Simulation summary

1. hexagonal gallium mononitride, Rh dopant on a Ga site, with the pure elements as reservoirs: HSE06 hybrid DFT (remark: a hybrid suits this metal reservoir poorly; not checked against measurements) formation energy with Fermi level in mid gap 4.56 eV, most stable charge with Fermi level in mid gap 0.00 e, formation energy with Fermi level at valence band top (charge +2) 2.23 eV, formation energy with Fermi level at valence band top (charge +1) 3.11 eV, formation energy with Fermi level at valence band top (charge 0) 4.56 eV, formation energy with Fermi level at valence band top (charge -1) 6.57 eV
2. the gas-phase dissociative electron attachment e⁻ + LaCl2(SMe) → LaCl(SMe) + Cl⁻: PBE0-D3(BJ)//ωB97X-D3(BJ) (remark: not checked against measurements) thermochemical threshold energy at 0 K 1.75 eV
3. amorphous InGaZnO4 (cooled at 270 K/ps), In atom (bonded to 4 O and 1 H; to 5 O without the defect; 1.96 Å from the defect) at an O vacancy holding one H (charge +1; as H on metal; the missing O was bonded to 1 In, 1 Ga and 1 Zn; nearest metals Ga at 2.0 Å, In at 2.1 Å, Zn at 2.7 Å, In at 3.1 Å and Ga at 3.4 Å): LAK on r2SCAN geometries (remark: such values missed their lab check, which had only other elements; a learned potential made the glass; the sign means little, as η is near 1) quadrupole coupling C_Q of ¹¹⁵In 105 MHz
4. Al(C$_{2}$H$_{5}$)$_{3}$F* dissociation to Al(C$_{2}$H$_{5}$)$_{2}$F* + C$_{2}$H$_{5}$* on Al$_{3}$Ti(110)-Al: RPBE//rev-vdW-DF2 activation barrier from the adsorbed reactant 0.64 eV
5. shorted parallel-plate capacitor made of (0001)-oriented WZ ZnO and (111)-oriented, silicon-terminated CoSi$_{2}$ electrodes, 8 cation planes thick, fluorite-type CoSi2 strained to fit the film, abrupt single-domain model: PBEsol on r2SCAN+rVV10 geometries (remark: not checked against measurements; an electrode reconstructed; carriers spilled into the film in r2SCAN+rVV10, so barriers and fields reflect a pinned band edge, not the interface) out-of-plane electric field in the film (negative if it opposes the polarization) 4.5 MV/cm
6. [Ni(NCS)(H$_{2}$O)$_{5}$]⁺(aq), octahedral, triplet, ligand bound by 1 N; ligand, in any protonation state: thiocyanate: B3LYP-D4/C-PCM with no outer waters bond length from Ni to the ligand's N 1.991 Å, shortest bond length from Ni to water 2.099 Å, longest bond length from Ni to water 2.113 Å
7. elementary step *H$_{2}$O + *O → 2 *OH on the Si-terminated (111) surface of NiSi$_{2}$: rev-vdW-DF2 O-H distance in the transition state (breaking bond) 0.98 Å, H-O distance in the transition state (forming bond) 3.61 Å, magnitude of the transition state's imaginary frequency (rigid slab) 68 cm-1, net Bader charge on the adsorbate in the transition state -1.37 e, zero-point correction to the forward barrier -0.01 eV
8. H-terminated Si$_{0.5}$Ge$_{0.5}$(100)-(2×1) (one H per dimer atom), band of the symmetric Mo-O stretch of O bonded to Mo (one mode per cell) at the reacting site after the step Si-H* + MoO2Cl2 → Si-MoO2Cl* + HCl, 1.2 nm² cell: r2SCAN+rVV10 (remark: not checked against measurements; this method's intensities are noisy on Si and Ge, and weak ones by twofold or more; one random arrangement of the alloy; the product may have lower forms) infrared intensity (per cell, field normal to the surface) 53 km/mol
9. Nb on Mo's site beside a vacancy of Te in free-standing monolayer 2H-MoTe2: HSE06 hybrid DFT (remark: such sites, shapes and spins missed their lab check) distance from the Nb atom to its nearest neighbour, Te (charge +1) 2.69 Å, Bader charge of the Nb atom (charge +1) 1.15 e, net spin moment (charge 0) 1 μB, distance from the Nb atom to its nearest neighbour, Te (charge 0) 2.72 Å, Bader charge of the Nb atom (charge 0) 1.10 e, net spin moment (charge -1) 0.0 μB
10. hydroxylated monoclinic HfO$_{2}$ (-111) facet with 2.3 terminal OH and 2.3 μ-OH groups per nm², N atom (bonded to 2 C and Hf) of intact adsorbed Hf(NEtMe)4, coverage 0.76 per nm²: r2SCAN on r2SCAN+rVV10 geometries Bader charge of N (ground state) -1.29 e, Bader charge of N (with the core hole, counting its charge) -1.20 e, adsorbate's gain of Bader electrons with the core hole (which overstates the charge transfer) 0.19
11. Cu (111), bare, reaction AlH3(NMe3) → AlH3* + NMe3* (AlH3(NMe3) = trihydrido(trimethylamine)aluminium), 0.88 nm² cell: RPBE//r2SCAN+rVV10 (remark: r2SCAN+rVV10 missed its lab check on barriers; the saddle may be that of another motion) activation barrier (from the adsorbed state) 0.63 eV, transition-state energy (relative to the separated reactants) 0.19 eV
12. aluminium [Fm-3m, no. 225], F diffusing interstitially, under 1 bar of F2, as if the solution stayed dilute and no compound formed: RPBE + harmonic transition-state theory on rescaled r2SCAN geometries and vibrations (remark: not checked against measurements; beyond the dilute limit, so only a formal value) log10 of the permeability in atoms/(m s) (100 °C) 35.3, log10 of the permeability in atoms/(m s) (400 °C) 27.8, log10 of the permeability in atoms/(m s) (800 °C) 24.4
13. clean cubic TaN(100) in a distorted geometry, surface Ta atom (bonded to 5 N, and to Cl of the adsorbate; 0.5 Å below the adsorbate-free surface's top heavy atom) beside reacted HCl (split into Cl (on Ta) and H (on Ta)), coverage 0.65 per nm²: r2SCAN ΔSCF on r2SCAN+rVV10 geometries (remark: its lab check passed, but had no case like this; the thin slab distorts; the surface is metastable, as it has a lower form; the slab is probably too thin, so it may be 0.4 eV off; other products may be lower) core-level Ta 4f7/2 binding-energy shift (relative to the substrate's own line) 0.10 eV, initial-state part of the Ta 4f7/2 shift (relative to the substrate's own line) 0.03 eV, final-state (screening) part of the Ta 4f7/2 shift (relative to the substrate's own line) 0.07 eV
14. amorphous phase of In-Ga-Zn-O with 3:1:1 cation stoichiometry, O atom (bonded to 2 Ga and 1 Zn; 2.60 Å from the defect) at an O vacancy (charge +2; the missing O was bonded to 2 In and 2 Zn; nearest metals Zn at 2.2 Å, In at 2.4 Å, In at 2.5 Å, Zn at 2.7 Å and Ga at 3.4 Å): r2SCAN meta-GGA (remark: such values missed their lab check; a learned potential made the glass) quadrupole coupling C_Q of ¹⁷O 5.74 MHz, field-gradient asymmetry η 0.30
15. gas-phase reaction SiMe3(NHSiMe3) + H2O → SiMe3(OH) + SiMe3(NH2): transition-state theory on PBE0-D3(BJ) (remark: not checked against measurements; the barrier from the reactants' complex may be much higher) log10 of the rate per molecule in s⁻¹ under 100 Pa of the co-reactant (200 °C) -10.2, log10 of the rate per molecule in s⁻¹ under 100 Pa of the co-reactant (300 °C) -8.1, log10 of the rate per molecule in s⁻¹ under 100 Pa of the co-reactant (400 °C) -6.7
16. the aqueous oxidation of the Si-Si bond of SiH2-Si on an edge of a ten-atom cage cut from silicon and capped with H, as on a (100) face (a cluster model of silicon) by HO2⁻, 3 further explicit waters, etchant at 1 mol/L, multistep oxidation: r2SCAN-D4/SMD//B3LYP-D4 (remark: this method missed its lab check) Gibbs energy of the reactant complex relative to the separated reactants (25 °C) 28.9 kJ/mol, Gibbs energy of the first transition state relative to the separated reactants (Si-O forms, 25 °C) 31.9 kJ/mol, Gibbs energy of the intermediate relative to the separated reactants (adduct, 25 °C) 12.2 kJ/mol, Gibbs energy of the second transition state relative to the separated reactants (Si-O forms, Si-Si breaks and O-O breaks, 25 °C) 17.0 kJ/mol, Gibbs energy of the product complex relative to the separated reactants (25 °C) -455.6 kJ/mol
17. FeB-type titanium monoboride: r2SCAN meta-GGA (remark: not checked against measurements) ballistic conductance per area (across the (001) plane) 0.557 ×10¹⁵ S/m², ballistic conductance per area (across the (100) plane) 0.509 ×10¹⁵ S/m², ballistic conductance per area (across the (010) plane) 1.02 ×10¹⁵ S/m², ballistic conductance per area (across the (110) plane) 0.941 ×10¹⁵ S/m², ballistic conductance per area (across the (101) plane) 0.532 ×10¹⁵ S/m², ballistic conductance per area (across the (011) plane) 0.896 ×10¹⁵ S/m²
18. the aqueous equilibrium [As(OH)3] + H3PO4 ⇌ [As(H2PO4)(OH)2] + H2O, ligand, in any protonation state: phosphate: r2SCAN-D4/SMD//B3LYP-D4 with 12 explicit outer waters (remark: not checked against measurements, and ωB97M-V/SMD's mean absolute error on binding constants is 1.8 log units; a structure keeps a stray imaginary mode) log10 of the equilibrium constant at 25 °C -5.3
19. amorphous Al$_{2}$O$_{3}$ with 7.2 OH groups/nm², C atom (bonded to 3 H and N; one of 3 alike) of intact adsorbed NMe3, coverage 0.90 per nm²: PBEsol ΔSCF on r2SCAN+rVV10 geometries (remark: one small patch, and a learned potential made the glass; the surface is metastable, as it has a lower form) core-level C 1s binding energy (from the vacuum level of the adsorbate-free surface, calibrated to one measured line) 291.09 eV
20. H$_{3}$PO$_{4}$-induced Si–O scission of Si(OSiH$_{3}$)$_{2}$(NH$_{2}$)-OSiH$_{3}$ (SiON cluster model) in water, 3 further explicit waters, etchant at 1 mol/L, an alternative to the lowest path found, associative path: ωB97M-V/SMD//B3LYP-D4 (remark: this method missed its lab check) Gibbs energy barrier at 25 °C (largest rise from the reactants or any minimum reached first) 58.0 kJ/mol
21. amorphous Si$_{3}$N$_{4}$ surface with 4.3 NH$_{2}$ and 4.3 NH groups per nm², C atom (in C6MoO6; bonded to O and Mo, and to N of the surface) of reacted Mo(CO)6 (turned into C6H2MoNO6 (with NH2 from the slab, on Si)), coverage 0.86 per nm²: r2SCAN ΔSCF on r2SCAN+rVV10 geometries (remark: not checked against measurements; one small patch, and a learned potential made the glass; the surface is metastable, as it has a lower form; other products may be lower; less sure, as electrons probably drifted into a level that the hole pulls down) core-level C 1s binding-energy shift (relative to C bonded to O and Mo in gaseous hexacarbonylmolybdenum) -2.38 eV, final-state (screening) part of the C 1s shift (relative to C bonded to O and Mo in gaseous hexacarbonylmolybdenum) -1.36 eV
22. γ-TiCu [P4/nmm]: RPBE + Boltzmann transport (remark: the same calculation in r2SCAN missed its lab check) electron mean free path at 295 K, as ρλ over the phonon-limited resistivity (along a) 5.92 nm, electron mean free path at 295 K, as ρλ over the phonon-limited resistivity (along c) 6.43 nm, current-weighted electron mean free path at 295 K (along a) 6.22 nm, current-weighted electron mean free path at 295 K (along c) 6.48 nm
23. gaseous C2H5I, name: iodoethane: ωB97M-V//ωB97X-D3(BJ) I 5p share of the orbital emptied by vertical ionization 96 %, root-mean-square radius of the orbital emptied by vertical ionization 1.5 Å
24. the gas-phase dissociative ionization e⁻ + Si(GeH3)Cl3 → Si(GeH3)Cl2⁺ + Cl + 2 e⁻: CCSD(T)//ωB97X-D3(BJ) (remark: not checked against measurements) thermochemical threshold energy at 0 K 11.82 eV